Computed values

## PdTeSe in P3m1, (11-20) surface, 5.9 Å film
DFT-r2SCAN results
N(E) within ~0.2 eV of E_F: 0.308 states/eV per atom

## La-Cu-Al compound LaCuAl3 in #107, (100) surface plane, slab thickness = 8.6 Å
PBE+D3(BJ) results
N(E) within ~0.2 eV of E_F: 0.596 states/eV per atom